Computed values

## C12H10Cl2HgN2O4 (space group P-1), biaxially strained by -4.5% in the (001) plane
rVV10 results
remark: doubtful
hole mass (harmonic mean over directions): 1.860 m_e

## Rb2ZnCl2Br2 (space group I4/mmm)
optPBE-vdW results
hole mass (harmonic mean over directions): 1.980 m_e
shear modulus (Hill average): 7.30 GPa
Young's modulus (Hill average): 19.62 GPa
elastic constant C11: 34.06 GPa
elastic constant C12: 12.76 GPa

## Na6AsPS8 (space group Pm), +1% [001] uniaxial strain
GGA-PBEsol results
remark: doubtful
hole mass (harmonic mean over directions): 4.139 m_e

## Mg3Cd3S4Se2 (space group P3m1), biaxially strained by -1.5% in the (0001) plane
PBEsol+D3 results
hole mass (harmonic mean over directions): 0.462 m_e

## Ge2H4O2SSe (space group Pc), at 2 GPa
GAM results
hole mass (harmonic mean over directions): 1.085 m_e

## R-Nb2O5 (space group C2/m)
LDA results
hole mass (harmonic mean over directions): 1.960 m_e

## HfSn2GeO8 (space group Cmmm)
MS2 results
hole mass (harmonic mean over directions): 1.657 m_e

## Pb2HgO2Cl2 (space group C2/m)
r²SCAN results
hole mass (harmonic mean over directions): 1.037 m_e

## O1-NiO2, +1.6% [1-100] uniaxial strain
r²SCAN+rVV10 results
remark: doubtful
hole mass (harmonic mean over directions): 3.367 m_e

## Be2Cd3SSe4 (space group I-4m2), biaxially strained by -3% in the (001) plane
mBJ results
remark: doubtful
hole mass (harmonic mean over directions): 0.482 m_e

## Pb2Cd2SnSe5 (space group P-1), at 2 GPa
GGA-PBEsol results
remark: doubtful: the gap is so narrow that the bands may be inverted
hole mass (harmonic mean over directions): 0.305 m_e

## SrSnTi2O6 (space group R3), at the lattice parameters of SrSnHf2O6
v2-sregTM results
hole mass (harmonic mean over directions): 1.276 m_e

## LaCsSe2 (space group R-3m)
AM05+U results
hole mass (harmonic mean over directions): 0.629 m_e

## Zn2TeSO8 (space group P-4m2)
GGA-PBEsol results
remark: doubtful
hole mass (harmonic mean over directions): 3.180 m_e

## RbIF6 (space group R-3m)
HSE06 results
remark: doubtful
hole mass (harmonic mean over directions): 4.069 m_e

## NiAs-type MgTe, biaxially strained by +3% in the (0001) plane
r²SCAN results
hole mass (harmonic mean over directions): 0.316 m_e
energy relative to the unstrained cell: 15.24 meV/atom
mean in-plane stress, positive in tension: 2.967 GPa

## LaFCl2 (space group R3m)
PBEsol+D3 results
remark: doubtful: it relaxed to a cell whose proportions differ from the given one's by over 8%
hole mass (harmonic mean over directions): 0.931 m_e

## C6H8Cl2N2Ni (space group P2/c)
LAK results
remark: doubtful
hole mass (harmonic mean over directions): 2.717 m_e

## C20H16 (space group P-1), at 4.5 GPa
HLE16 results
remark: doubtful
hole mass (harmonic mean over directions): 2.951 m_e

## C10H24Cu2N4O8 (space group P-1), at 4 GPa
rVV10 results
remark: not the ground state; doubtful: two programs disagree under rVV10
hole mass (harmonic mean over directions): 3.062 m_e
largest spin moment on one atom: 0.000 μB

## SrLi2O2 (space group I41/amd)
r²SCAN results
hole mass (harmonic mean over directions): 1.697 m_e

## Ag2ZnSiSe2Te2 (space group C2), +2% uniaxial strain along [100]
r²SCAN results
remark: doubtful
hole mass (harmonic mean over directions): 0.734 m_e

## In2Ga3P5 (space group Imm2), biaxially strained by +0.8% in the (100) plane
GGA-PBEsol results
hole mass (harmonic mean over directions): 0.189 m_e
energy relative to the unstrained cell: 1.416 meV/atom
mean in-plane stress, positive in tension: 1.274 GPa

## SrSbAsO6 (space group P-31m)
AM05 results
remark: doubtful
hole mass (harmonic mean over directions): 4.351 m_e

## C14H22CuN4 (space group P-1), at 1 GPa
HSE06+D3(BJ) results
remark: doubtful: the cell isn't fully relaxed
hole mass (harmonic mean over directions): 7.836 m_e
largest spin moment on one atom: 0.687 μB

## CClN (space group I4mm), at 1.5 GPa
MS0 results
remark: doubtful
hole mass (harmonic mean over directions): 1.462 m_e

## Cs2LiRhF6 (space group Fm-3m)
optB88-vdW results
remark: doubtful
hole mass (harmonic mean over directions): 8.751 m_e

## RbIn2TlSe4 (space group P-6m2)
WC results
hole mass (harmonic mean over directions): 0.720 m_e

## wolframite-type MgWO4 (space group P2/c), -0.5% biaxial strain in the (001) plane
r²SCAN+rVV10 results
remark: doubtful
hole mass (harmonic mean over directions): 3.922 m_e

## InGaS3 (space group P6_1), at 4.5 GPa
GGA-PBEsol results
remark: doubtful: two programs disagree under PBEsol
hole mass (harmonic mean over directions): 1.142 m_e

## ZrPt2Se6 (space group C2/m), +1.2% biaxial strain in the (001) plane
r²SCAN+D3(BJ) results
hole mass (harmonic mean over directions): 0.658 m_e
energy relative to the unstrained cell: 1.509 meV/atom
mean in-plane stress, positive in tension: 0.896 GPa

## AsNO (space group Cc), at the lattice parameters of PNO
GGA-PBEsol results
hole mass (harmonic mean over directions): 1.387 m_e
shear modulus (Hill average): 17.71 GPa
Young's modulus (Hill average): 48.97 GPa
Poisson's ratio (Hill average): 0.383
longitudinal speed of sound in a polycrystal: 4.519 km/s